Simulation summary

[PET-OMat-S (machine-learned potential)] Heusler Rh2CuSn, (110) surface, 6.5 Å film: surface energy per unit area = 1.52 J/m^2
[hybrid DFT (HSE06)] Nb4AuZnC2 (P-6m2), neutral zinc vacancy (VZn), 32-atom cell, from the pure elements (remark: doubtful: it includes the strain energy of another functional's geometry): ΔEf = 2.69 eV
[DFT (PBEsol)] LaCo4B (P6/mmm), strontium substituting for lanthanum (SrLa) (20-fold site), 1 in 6: N(E) within ~0.4 eV of EF = 1.139 states/eV per atom, spin polarization near EF = -54.69 %, total spin magnetic moment of the cell = 20.62 μB, largest local magnetic moment (spin contribution) = 1.669 μB
[DFT (r2SCAN)] Ti2Pt2Cu2InAl (P-4m2): lattice parameter along the a axis = 4.337 Å, unit-cell parameter c = 6.397 Å
[DFT (r2SCAN)] SrLaAgSTe2 (Cmcm), (010) surface, 14.4 Å film: surface energy per unit area = 0.54 J/m^2
[DFT (PBEsol)] H-type lanthanum disilicate, lutetium substituting for lanthanum (LuLa) (site 1 of 4), 1 in 8: ΔE_sub = 0.78 eV
[PET-OMat-S (machine-learned potential)] Y2ZrN3 (P-3m1) (remark: without LO-TO splitting): highest Γ-point phonon frequency = 493 cm⁻¹
[BEEF-vdW] Ga3N2P (Imm2), (100) surface, 8.5 Å film: ionisation energy = 5.65 eV